HSE06 predicts that Al₄CN₂O [I4̄2m, tetragonal] has a computed smallest direct gap of 3.618 eV.
HSE06 predicts that CdHg₂In₃Sb₃Te₃ [Cm, monoclinic] has a computed smallest direct gap of 0.379 eV and a hole mass (harmonic mean over directions) of 0.068 m_e.
HSE06 gives AsGaO₂S [P4mm, tetragonal] a computed smallest direct gap of 2.836 eV.
MVS gives RbScGeBr3Cl3 [P1] a computed smallest direct gap of 3.225 eV.
HSE06 gives PdTl2F6 [Fm-3m] (-2.25% uniaxial strain along [110]) a computed smallest direct gap of 3.027 eV.
HSE06 predicts that Ge₄RuP₄ [P1, triclinic] has a computed smallest direct gap of 2.017 eV.
HSE06 gives GaAl₃PAs₃ [Pm, monoclinic] a computed smallest direct gap of 2.116 eV.
HSE06 gives AgLi2LaP2 [P-3m1] (+3% uniaxial strain along [0001], other dimensions held) a computed smallest direct gap of 0.942 eV, an energy relative to the unstrained cell of 6.422 meV/atom and a uniaxial stress, positive in tension of 3.669 GPa.
r2SCAN gives MgPb₂SnSe₄ [C2/m, monoclinic] (at 1 GPa) a computed smallest direct gap of 0.787 eV.
SOGGA11 gives Cs₂Sn₂PSb [P3m1, trigonal] a computed smallest direct gap of 0.344 eV.
DD-PBE0 gives CsMg4PAs2 [P4/mmm] (+1% biaxial strain in the (100) plane) a computed smallest direct gap of 2.242 eV.
PBEsol predicts that YCd2SbO6 [R3] (+0.75% shear strain between [0001] and [11-20]) has a computed smallest direct gap of 1.856 eV.
PBEsol predicts that Sc₆WO₁₂ [R3̄, rhombohedral] (on the lattice of Ti6WO12) has a computed smallest direct gap of 3.309 eV.
SCAN+rVV10 gives Au2AsPO8 [C2] (+2.4% uniaxial strain along [010]) (remark: doubtful: it relaxed to a cell whose proportions differ from the given one's by over 8%) a computed smallest direct gap of 2.591 eV.
HSE06 gives ordered AlAs₀.₆Sb₀.₄ [I4̄m2, tetragonal] a computed smallest direct gap of 1.616 eV.
HSE06 gives InAl₃Ga₂N₆ [Cm, monoclinic] a computed smallest direct gap of 3.726 eV.
HSE06 predicts that Mg₂Zn₂S₃Se [P3m1, trigonal] has a computed smallest direct gap of 2.956 eV.
PBEsol gives Cd₄SnGeO₈ [C2/m, monoclinic] a computed smallest direct gap of 0.293 eV.
HSE06 gives AgGaS₂ (silver gallium sulfide) [I4̄2d, tetragonal] (on the lattice of AgInS2) a computed smallest direct gap of 1.884 eV. In experiments on unstrained AgGaS2 (chalcopyrite, I-42d), the band gap is 2.68 eV.
evGW0@r2SCAN gives ZrS2 [R-3m] (+3% biaxial strain in the (0001) plane, other dimensions held) a computed smallest direct gap of 2.710 eV.
HSE06 gives ordered Si₀.₅Ge₀.₅ [P3̄m1, trigonal] a computed smallest direct gap of 0.810 eV.
HSE06 predicts that Mg2CdZnO4 [R-3m] (+3% uniaxial strain along [0001]) has a computed smallest direct gap of 3.204 eV.
GW (G0W0 from PBEsol) predicts that CsK4CuO2S [P4/mmm] has a computed smallest direct gap of 2.560 eV.
HSE06 predicts that RbMgAuSe2 [Cmme] has a computed smallest direct gap of 3.028 eV.